First-principles data

formula; case; functional; remark; result
Si(100)-(2×1) with one F on each dimer atom and adsorbed SiHCl₃; coverage 0.85 per nm², reacted: split into SiHFCl2 (with F from the surface, unbound) and Cl (on Si), 1 Si-Cl bond opened; RPBE-D3//r²SCAN+rVV10; "not checked against measurements; other products may be lower"; reactive adsorption energy relative to the gas-phase molecule (negative = exothermic) -0.55 eV
bare (110)-oriented tungsten surface; "Ru atom (in C8H10O2Ru; bonded to 6 C, and to W of the surface) of the adsorbed product of the step Ru(dmbd)(CO)3 → Ru(dmbd)(CO)2* + CO* (dmbd = 2,3-dimethylbutadiene), surface coverage 0.88 nm⁻²"; r²SCAN ΔSCF on r²SCAN+rVV10 geometries; "its lab check passed, but had no case like this; its calibration, in a metal, may not carry over; the product may have lower forms; less sure for a transition metal in a compound"; Ru 3d5/2 core-level binding energy relative to E_F (calibrated against one experimental peak) 279.95 eV
glassy InGaZnO₄; nearest metal to an H on metal at an O vacancy holding two H (charge +2); HSE06 on r²SCAN geometries; "such values missed their lab check; a learned potential made the glass; some sites include a lasting rearrangement of the glass"; "site-averaged magnitude of the ⁶⁷Zn NMR quadrupolar coupling C_Q (5 such Zn sites) 19.5 MHz; smallest magnitude of C_Q = e²qQ/h for ⁶⁷Zn among 5 sites where the species is Zn 13.6 MHz; maximum magnitude of the ⁶⁷Zn quadrupolar coupling constant C_Q over 5 sites where that atom is Zn 27.1 MHz; ⁶⁷Zn NQCC (C_Q) magnitude scatter (1σ, N = 5 Zn sites) 5.0 MHz; ⁷¹Ga QCC magnitude (C_Q), avg. of 6 sites where the metal is Ga 15.7 MHz; ⁷¹Ga QCC magnitude (C_Q), min. of 6 sites where the metal is Ga 9.2 MHz"
interstitial molecular N₂ in amorphous indium zinc oxide (In:Zn = 1:2); relative to N₂ in the gas phase, Fermi level at the CBM, averaged over positions next to voids; HISS; "a learned potential made the glass; not checked against measurements; without dispersion"; defect formation energy, q = 0 1.53 eV
methylated amorphous SiO₂ as a model for SiOCH, with 2.8 Si–CH₃ nm⁻² and 1.4 OH nm⁻²; reaction OH* + PhPO3H2 → C6H6O3P* + H2O (PhPO3H2 = phenylphosphonic acid), simulation cell cross-section 1.45 nm²; r²SCAN+rVV10; "this method missed its lab check on barriers; one patch of a glass that a learned potential made; the slab may have a lower form"; "reaction barrier from the adsorbed state 1.94 eV; TS energy relative to separated reactants 0.51 eV"
HCHO on hydroxylated α-Al₂O₃(0001) with 15.3 bridging OH per nm²; intact molecule, surface coverage 0.73 nm^-2; r²SCAN+rVV10; not checked against measurements; adsorption energy E_ads (negative = exothermic) -0.52 eV
Y_Hf–V_O pair at the 180° domain wall lying in the (010) plane of the polar o-phase (Pca2₁) of HfO₂; tetragonal order retained and polar layers in registry across the DW, defect charge +1, sites (0, 0, 0) and (0.25, -0.25, -0.25) of the nonpolar reference cell, O site coordination 3, 1 pair/53 Å² of DW, DW propagation by intra-tetrahedral O displacement; r²SCAN+rVV10; not checked against measurements; clean-wall barrier for an equal wall area 0.264 eV
4H-carborundum; F(C)–V(Si) center, 4H polytype, charge +1, spin 1, on the hexagonal site of Si and the quasi-cubic site of C, about Cs symmetry, nucleus: Si with 4 C at 1.82 to 1.90 Å, 1.82 Å from the atom with the most spin; DD-PBE0 on HSE06 geometries; the isotropic part lacks core polarization; "²⁹Si a_iso 10.7 MHz; ²⁹Si anisotropic HFCC A_aniso (A∥ = A_iso + 2A_aniso) -0.63 MHz"
OH⁻ + InCl₂ fragmentation channel in DEA to gaseous InCl₂(OH); -; CCSD(T)//ωB97X-D3(BJ); not checked against measurements; thermochemical onset at 0 K 1.78 eV
the reaction Ru(CH2CHCHCH2)(PhEt)* + O* → Ru(CH2CHCHCH)(PhEt)* + OH* on Ru(10-11); PhEt: ethylbenzene; harmonic transition-state theory on rev-vdW-DF2; this method missed its lab check on barriers; "base-10 logarithm of the per-site forward rate constant in s⁻¹ at 200 °C and unit coverages -1.9; base-10 logarithm of the per-site forward rate constant in s⁻¹ at 300 °C and unit coverages 0.7; base-10 logarithm of the per-site forward rate constant in s⁻¹ at 400 °C and unit coverages 2.6; log10 of the backward rate constant in site⁻¹ s⁻¹ at 300 °C and unit coverages 5.2"
hydroxylated (1̄11) surface of monoclinic HfO₂ with 2.3 terminal and 2.3 bridging OH groups per nm²; "O atom (in H2HfO2; bonded to H and Hf) of the adsorbed product of the step O-H* + O-Hf(OH)3* → (O)2Hf(OH)2* + H2O (earlier: HfCl4 binds at O-H and loses Cl as HCl, then H2O replaces the grafted group's Cl with OH, releasing HCl (three times)), surface coverage 0.76 nm⁻²"; r²SCAN on r²SCAN+rVV10 geometries; the product may have lower forms; "ground-state q_Bader(O) -1.30 e; QTAIM charge of O in the presence of the core hole, including the hole's charge -0.74 e; Bader electrons gained by the adsorbate upon core-hole creation (overestimates the charge transfer) 0.26"
ionization of the monoanion [MoO₃(C₂H₄NO₂)(H₂O)]⁻ to the dianion [MoO₃(C₂H₄NO₂)(OH)]²⁻ and H⁺ in aqueous media; ligand, in any protonation state: glycinate; DLPNO-CCSD(T)/CBS//B3LYP-D4 plus ωB97M-V/SMD solvation with no outer waters and a literature proton hydration energy; "the same calculation in ωB97M-V/SMD missed its lab check; the method's mean absolute error on like measurements is 4.4 log units"; acid dissociation exponent at 25 °C 15.5